Q: What does r2SCAN+rVV10 give for the reaction Ru(EtCp)2 → C14H17Ru* + H* (by C-H scission; Ru(EtCp)2 = bis(ethylcyclopentadienyl)ruthenium) at a full inhibitor layer of (dimethylamino)trimethylsilane (bound by SiMe3(NMe2) → SiC5H14N* + ½ H2; 1.9 per nm²), less one molecule per cell, on pristine Cu(110) (1.08 nm² of surface per supercell)?
A: The dTS(C–H), reacting atoms is 1.56 angstrom, the dTS(H–Cu), reacting atoms is 1.56 angstrom and the dTS(C–Cu), reacting atoms is 2.00 angstrom.

Task: estimate the r2SCAN+rVV10 result for the reaction Ru(tmm)(CO)3 → C7H5O3Ru* + H* (by C-H scission; Ru(tmm)(CO)3 = tricarbonyl(trimethylenemethane)ruthenium) at a full inhibitor layer of benzoic acid (bound by PhCOOH → C7H5O2* + ½ H2; 1.9 per nm²) on pristine Ru(0001) (1.57 nm² of surface per supercell) (remark: the inhibitors move aside, over an unknown barrier).
Answer: dTS(C–H), reacting atoms 1.56 angstrom, dTS(H–Ru), reacting atoms 1.63 angstrom and dTS(C–Ru), reacting atoms 2.11 angstrom

Task: estimate the r2SCAN+rVV10 result for the reaction Hf(NMe2)4 → C8H23HfN4* + H* (by C-H scission; Hf(NMe2)4 = tetrakis(dimethylamido)hafnium) at a full inhibitor layer of CF3C2H4SH (bound by CF3C2H4SH → C3H4SF3* + ½ H2; 6.1 per nm²), less one molecule per cell, on pristine W(110) (1.48 nm² of surface per supercell) (remark: the reference layer relaxed to a lower form).
Answer: dTS(C–H), reacting atoms 1.68 angstrom, dTS(H–W), reacting atoms 2.19 angstrom and dTS(C–W), reacting atoms 3.78 angstrom